Simulation summary

Crystal  Symmetry  Case  Functional  Volume [Å³ per atom]
PrCuO3  R-3c  -  PET-OMat-S (machine-learned potential)  11.6
Pb6S2SeTe3  C2/m  -0.75% biaxial strain in the (001) plane  SevenNet-0 (machine-learned potential)  31.5
ordered Ba0.5Sr0.5Sc2O4  P1  -  PBEsol  17.4
Ba2Au6Tl5In  Pm  -  r²SCAN+D4  25.7
Ta2W3Mo2  R-3m  -1% biaxial strain in the (0001) plane  HSE12s  16.0
C14H8AuAs6O2  P-1  pressurized to 3 GPa  r²SCAN+D3(BJ)  12.0
scheelite SrWO4  -  under uniaxial strain of +1.5% in the [110] direction  r2SCAN  14.8
CoNiGeSi  Pm  (001) in-plane biaxial strain of -0.5%  PBEsol  12.2